Al2MgSiN4 (space group I-42m, tetragonal), magnesium vacancy defect | r²SCAN with HSE06 band edges (remark: further charges may be stable) | transition level above valence band (-1/-2): 2.54 eV | transition level below conduction band (-1/-2): 1.94 eV
Pr4Na2O2Cl9(10-1) (space group P2_1/m, monoclinic), terminated by 2 Cl over Cl, from the bulk band edges | DFT (r2SCAN) (remark: 4f levels left out) | electron affinity: 2.43 eV
Ni4Ir3 intermetallic (space group I4/mmm, tetragonal), (001) surface plane, terminated by Ni over Ir and Ir | DFT (r2SCAN) | work function: 4.56 eV
yttrium nickel arsenide Y2Ni12As7 (space group P-6, hexagonal), (0001) surface plane, terminated by YNi6As4 over YNi6As3 | DFT (r2SCAN) | work function: 4.47 eV
TiNi2Cu intermetallic (space group Pmmn, orthorhombic), (010) surface plane, terminated by TiCu over 2 Ni and, on the other side, terminated by 2 Ni over TiCu | DFT (r2SCAN) | mean surface energy: 2.57 J/m² | mean tensile surface stress averaged over directions: 1.6 N/m
Sn2Be2AsP3(11-1) (space group C2, monoclinic), terminated by P over Be and, on the other side, terminated by P over BeSn | DFT (r2SCAN) | mean surface energy: 0.96 J/m² | empty surface states below conduction bottom: 0.49 eV | mean tensile surface stress averaged over directions: 0.5 N/m
KMnO4 (space group Pnma), (001) surface, ending in O over O and K | DFT (r2SCAN) | surface energy: 0.16 J/m2
barium strontium oxide Ba5SrO6 (space group C2/m, monoclinic), (10-1) surface plane, terminated by Ba5SrO6 over Ba5SrO6 | DFT (r2SCAN) | outer atoms move out from slab middle (Ba): 0.01 Å | outer atoms move out from slab middle (Sr): -0.16 Å
RbZn2(BO3)Cl2 (space group R32), F on O's site | r²SCAN with HSE06 band edges | transition level above valence band (+1/-1): 3.96 eV | transition level below conduction band (+1/-1): 1.65 eV
C-type scandia, complex of a zirconium-on-scandium substitution and a zirconium-on-scandium substitution | hybrid DFT (HSE06) | binding energy (positive if they attract) (Fermi level at the host's own trapped hole's level): -0.27 eV | binding energy (positive if they attract) (Fermi level at mid-gap): -0.27 eV | binding energy (positive if they attract) (Fermi level at the conduction band's bottom): 0.00 eV | binding energy (positive if they attract) (between neutral defects): 0.74 eV
ScBa2O3F (space group I4mm, tetragonal), barium on the scandium site | r²SCAN with HSE06 band edges (remark: further charges may be stable) | emission width at 300 K (electron capture at charge 0): 0.51 eV
BiSb3Se6 (space group P2_1/m, monoclinic), interstitial hydrogen, at the defect's most favorable μ limit | r²SCAN+rVV10 with HSE06 band edges | formation energy with Fermi level in mid gap: 1.27 eV